Calculated properties

| crystal | space group | case | functional | result |
|---|---|---|---|---|
| hcp Ag | P63/mmc, No. 194 | (0001) slab, film thickness 4.7 Å | r²SCAN | electronic density of states near the Fermi level (within about 0.2 eV) 0.278 states/eV per atom |
| Ni4ZrAs2 | P42/mnm, No. 136 | (001) slab, film thickness 5.6 Å | PBEsol | surface formation energy 1.91 J m⁻² |